Q: What does r2SCAN+rVV10 give for the band of the O-H stretch of hydrogen-bonded OH bonded to Hf and Si (one mode per cell) at the reacting site after the step O-Hf(C5H5)(OH)2* + H2O → O-Hf(OH)3* + CpH (earlier: HfCp(NMe2)3 binds at O-H and loses NMe2 as HNMe2, then H2O replaces the grafted group's NMe2 with OH, releasing HNMe2 (twice)) on α-cristobalite SiO<sub>2</sub>(101) surface with 4.9 single silanol groups per nm² (lateral cell size 1.6 nm²) (remark: not checked against measurements; the product may have lower forms)?
A: The infrared intensity (per cell, field normal to the surface) is 150 km/mol.

Q: What does r2SCAN+rVV10 give for the band of the Mo-Cl stretch of Cl bonded to Mo (mixed with the wag of NH2 bonded to Si; motion of the slab's own bonds; 2 modes per cell) at the reacting site after the step N-H* + MoO2Cl2 → N-MoO2Cl* + HCl on 2×1-reconstructed (100) face of silicon with each row consisting of identically oriented NH<sub>2</sub>–Si–Si–H dimers (lateral cell size 1.2 nm²) (remark: not checked against measurements; the product may have lower forms)?
A: The infrared intensity (per cell, field normal to the surface) is 26 km/mol.